| formula | space group | case | method | remark | result | experiment |
|---|---|---|---|---|---|---|
| InGaSe2 | - | sheet, +4% biaxial strain in its plane | SCAN | doubtful: the cell isn't fully relaxed | calculated E$_{g}$^dir 1.259 eV | - |
| niobium oxide Nb$_{2}$O$_{5}$ | Cmmm, no. 65 | - | PBE | doubtful: it includes the strain energy of another functional's geometry | ΔE$_{f}$ -2.7 eV/atom | Nb2O5 (high-temperature form, P2/m): formation enthalpy -454 kcal/mol (298 K) |
| Mn$_{3}$Fe$_{3}$Pb$_{2}$ intermetallic | P-6m2, no. 187 | - | PET-OMat-S (machine-learned potential) | - | single-crystal elastic constant C44 42.23 GPa; ν$_{VRH}$ 0.225; v$_{L}$ (polycrystal) 3.392 km/s; S-wave velocity of the polycrystalline material 2.022 km/s; Debye temperature derived from elastic moduli 265.5 K | - |
| hcp Ag | P6$_{3}$/mmc, no. 194 | - | EAM (force field) | - | bulk modulus K 103 GPa | Ag (Fm-3m): bulk modulus 100 GPa (approximate value) |